## willemite-II Si3N4 [I-43d]
PBE+D3(BJ) results
remark: doubtful: it includes the strain energy of another functional's geometry
energy difference ΔE with respect to the P31c phase: 63.29 meV/atom